## trigonal F6 Li1 Na1 Zr1 (space group P312, no. 149)
HSE06 results
E_f: -3.5 eV per atom

## KBiIn2I5Cl (space group P1)
r²SCAN results
E_f: -0.9 eV per atom

## ScB3As4 (space group P-4m2)
LDA results
E_f: -0.1 eV per atom

## TaVN2 (space group Pmm2)
BLYP results
remark: doubtful: it includes the strain energy of another functional's geometry
E_f: -1.2 eV per atom

## trigonal ordered Rb0.5Na0.5ZnSb (space group P-3m1, no. 164)
PET-OMat-S (machine-learned potential) results
E_f: -0.3 eV per atom

## MgMn4Sn (space group F-43m)
LDA results
E_f: 0.2 eV per atom

## Ca2AlN4 (space group I4/mmm)
r²SCAN results
remark: doubtful
E_f: -0.1 eV per atom

## Mg2B (space group P-3m1)
LDA results
E_f: -0.1 eV per atom

## hexagonal C2 In1 Pd1 Ti4 (space group P-6m2, no. 187)
LDA results
E_f: -0.7 eV per atom

## tetragonal Ag1 As1 Sc2 Se2 (space group I-4m2, no. 119)
r2SCAN+SOC results
E_f: -1.1 eV per atom

## monoclinic Ba6 S1 Se4 Te1 (space group C2/m, no. 12)
r²SCAN results
E_f: -2.3 eV per atom

## tetragonal Ag1 Rh2 Sc1 (space group P4/mmm, no. 123)
PET-OMat-S (machine-learned potential) results
E_f: -0.4 eV per atom

## tetragonal Ge2 Ta1 (space group I4/mmm, no. 139)
SCAN results
E_f: -0.2 eV per atom

## orthorhombic Au1 K3 O2 (space group Ibam, no. 72)
r²SCAN results
E_f: -1.1 eV per atom

## tetragonal Ag1 Cu1 Ga2 Se4 (space group I-42m, no. 121)
r²SCAN results
E_f: -0.5 eV per atom

## trigonal Se6 Sn1 Ta1 Zr1 (space group P3m1, no. 156)
HSE06 results
remark: doubtful: it includes the strain energy of another functional's geometry
E_f: -0.9 eV per atom